Computed values

## Li4Sb4Sr3 (#71)
r2SCAN+rVV10 results
shear modulus: 29.7 GPa
Young's modulus: 70.6 GPa
Poisson ratio: 0.19
density: 4.55 g/cm³
hydrostatic bulk modulus: 37.2 GPa
universal anisotropy index: 0.35
measured: density 4.52 g/cm³ (single crystal, measured density)

## AlIr3Si4Y2 (#115)
r²SCAN results
shear modulus: 50.0 GPa
Young's modulus: 136 GPa
Poisson ratio: 0.36
density: 8.82 g/cm³
hydrostatic bulk modulus: 165 GPa
universal anisotropy index: 0.34

## Ca8Ga2Zn (#12)
r²SCAN results
shear modulus: 17.7 GPa
Young's modulus: 43.3 GPa
Poisson ratio: 0.22
density: 2.55 g/cm³
hydrostatic bulk modulus: 25.6 GPa
universal anisotropy index: 0.84

## Cu2Sn7Sr6 (#12)
r²SCAN results
shear modulus: 26.9 GPa
Young's modulus: 66.5 GPa
Poisson ratio: 0.23
density: 5.47 g/cm³
hydrostatic bulk modulus: 41.5 GPa
universal anisotropy index: 0.28

## Pd4Pt4V (#139)
r²SCAN results
shear modulus: 73.6 GPa
Young's modulus: 199 GPa
Poisson ratio: 0.36
density: 15.7 g/cm³
hydrostatic bulk modulus: 230 GPa
universal anisotropy index: 0.71

## Na4Hf2Ge3O12 (R-3c)
r²SCAN results
shear modulus: 54.5 GPa
Young's modulus: 138 GPa
Poisson ratio: 0.27
density: 4.96 g/cm³
hydrostatic bulk modulus: 94.0 GPa
universal anisotropy index: 0.30

## FeNi2Al3 (P4/mmm)
r²SCAN results
shear modulus: 100 GPa
Young's modulus: 248 GPa
Poisson ratio: 0.24
density: 5.96 g/cm³
hydrostatic bulk modulus: 158 GPa
universal anisotropy index: 0.78

## AgBaPdSb2 (#129)
r2SCAN+rVV10 results
shear modulus: 29.8 GPa
Young's modulus: 78.5 GPa
Poisson ratio: 0.32
density: 7.82 g/cm³
hydrostatic bulk modulus: 71.2 GPa
universal anisotropy index: 0.16